With r2SCAN, we obtain for a pair made of a substitutional magnesium impurity at the zinc site and a substitutional silicon impurity at the gallium site (Mg_Zn–Si_Ga) in InGaZnO₄ (indium gallium zinc oxide) (P2/m, monoclinic) (C1-symmetry configuration with q = +1, row-wise Ga–Zn order) a mean distance from Si to 4 O neighbours (for the defect's Si) of 1.660 Å and a net spin moment of 0 μB.
With r2SCAN on r2SCAN+rVV10 geometries, we obtain for Li substituting for Al at the 180° domain wall on (112̄0) in wurtzite AlN (armchair-type IDB, defect with net charge -2e, defect coverage of one per 107 Å², planar wall displacement) (remark: not checked against measurements) a barrier for the same area of wall without the defect of 2.048 eV.
With r2SCAN-D4//ωB97X-D3(BJ), we obtain for the gas-phase dissociative ionization e⁻ + InBr3(NCMe) → InBr2(NCMe)⁺ + Br + 2 e⁻ (NCMe: acetonitrile) (remark: not checked against measurements) a thermochemical threshold energy at 0 K of 9.97 eV.
With r2SCAN, we obtain for an additional Cl atom in a-Ta₃₆Si₁₄N₅₀ (average over structural realizations, fractional occupancy 0.5 at the lowest-energy site, at equilibrium in an ideal Cl₂ atmosphere) (remark: not checked against measurements; a most stable site has a host atom moved to another place, and a lower one may have been missed; the glass itself settled at a site, which makes this unsure; a learned potential made the glass) a log10 of the gas pressure in bar (25 °C) of -21.6, a log10 of the gas pressure in bar (100 °C) of -15.4 and a log10 of the gas pressure in bar (400 °C) of -4.6.
With rev-vdW-DF2, we obtain for the (100) facet of CoSi, Co/Si-terminated, with adsorbed N(CH₃)₂ (A = 1.17 nm²) (remark: not checked against measurements) a mean formation energy per adsorbate (6.0 per nm², against CH4(g), NH3(g) and H2(g)) of 1.65 eV.
Calculations on the reaction Ge2H6 → GeH3* + GeH3* (opening one of the surface's Si-Ge bonds) on H-terminated Si₀.₅Ge₀.₅(100)-(2×1) (one H per dimer atom) (supercell area of 1.22 nm²) with HSE06-D3(BJ)//r2SCAN+rVV10 (remark: r2SCAN+rVV10 missed its lab check on barriers; a lower path may exist; one random arrangement of the alloy) yield an activation barrier (from the adsorbed state) of 2.53 eV and a transition-state energy (relative to the separated reactants) of 1.97 eV.
With HSE06 on r2SCAN geometries, we obtain for the intrinsic-type stacking fault on the (111) plane of Si (Fd3̄m, cubic) (image separation of 44 Å) (remark: a shift away from the gap comes only from the repetition) a theoretical band gap narrowing of 0.040 eV, a valence band edge relative to the perfect crystal's of 0.069 eV and a conduction band edge relative to the perfect crystal's of 0.028 eV.
With r2SCAN+rVV10//rev-vdW-DF2, we obtain for SiHF₃(a) → SiF₃(a) + H(a) on the Ir(111) facet (remark: the same calculation in rev-vdW-DF2 missed its lab check; the path may rise further; it probably has a faster way to split; only an estimate, as no saddle converged) an activation barrier from the adsorbed reactant of 0.01 eV and an energy of the transition state relative to the gas-phase reactant of -0.33 eV.
With DLPNO-CCSD(T)/CBS//B3LYP-D4 plus ωB97M-V/SMD solvation, we obtain for the aqueous-phase reaction HF + Si(OH)₃(N(CH₃)₂) → CH₃(NHCH₃) + SiF(OH)₃ (1 M undissociated species in pure water, implicit solvent only) (remark: checked against only a few measurements; the continuum hydrates HF too weakly) a Gibbs energy of reaction at 25 °C of -97.5 kJ/mol.
Calculations on a substitutional antimony impurity at the germanium site (Sb_Ge) in cristobalite-like GeSe₂ (I4̄2d, tetragonal) with DD-RSH-CAM (remark: a charge may not be stable; this method missed its lab check) yield a transition level above valence band (+1/0) of 1.43 eV, a transition level below conduction band (+1/0) of 1.44 eV, a transition level above valence band (0/-1) of 1.45 eV and a transition level below conduction band (0/-1) of 1.42 eV.
With RPBE on r2SCAN geometries, we obtain for Hf interstitial in a-Ta₄N₅ (relaxation started from the biggest holes in the network, averaged over sites) (remark: the same calculation in r2SCAN missed its lab check; a learned potential made the glass; the glass settled further at some sites; some hops don't start from their lowest state; some hops end in hardly any well; single hops understate the barrier to diffusion) a barrier of the easiest single hop of 1.70 eV and a solution energy at the easiest hop's saddle (against bulk Hf) of 0.74 eV.
Calculations on a hydrogen interstitial (Hᵢ) in hexagonal GeO₂ (charge 0, spin 1/2, about C1 symmetry, nucleus: H with 1 O at 0.98 Å, part of the defect, 2.82 Å from the atom with the most spin) with PBEsol on HSE06 geometries (remark: this charge is never the stable one) yield an isotropic ¹H hyperfine coupling a of 19.0 MHz, an axial ¹H hyperfine coupling b (A∥ = a + 2b) of 4.38 MHz and a net spin on the atom (in its Voronoi cell) of 0.017 electrons.
Calculations on the reaction Ge2H6 → Ge2H5* + H* (with the H going to the surface's O, opening one of the surface's Si-O bonds) on dried amorphous SiO2, with strained, exposed Si and 1.4 free OH per nm² (1.45 nm² cell) with r2SCAN+rVV10 (remark: not checked against measurements; one patch of a glass that a learned potential made; the slab has a lower form) yield a reaction energy (from the separated reactants to the adsorbed products) of -1.29 eV.
With ωB97X-D3(BJ), we obtain for gaseous SnMe(vinyl)⁺ (doublet, cation of: methyl(vinyl)tin) a zero-point energy of 2.104 eV.
With ωB97M-V//ωB97X-D3(BJ), we obtain for the gas-phase dissociation SnCl3(dmae)⁺ (rearranged) → SnCl2(dmae) + Cl⁺ (dmae: 2-dimethylaminoethoxo) (remark: not checked against measurements) a dissociation energy at 0 K of 8.34 eV.
With r2SCAN, we obtain for an O atom (bonded to 1 In, 2 Ga and 1 Zn; 3.74 Å from the defect) at interstitial H (charge -1; as a hydroxyl; nearest metals Zn at 2.3 Å, Zn at 2.4 Å, Ga at 2.7 Å, Zn at 2.7 Å and Ga at 2.7 Å) in amorphous In-Ga-Zn oxide (In:Ga:Zn = 2:2:1) (remark: such values missed their lab check; a learned potential made the glass; the structure isn't a minimum in HSE06; metals trap two of the electrons, and in HSE06 such forms are almost never as stable as charge +1) a quadrupole coupling C_Q of ¹⁷O of -3.37 MHz and a field-gradient asymmetry η of 0.54.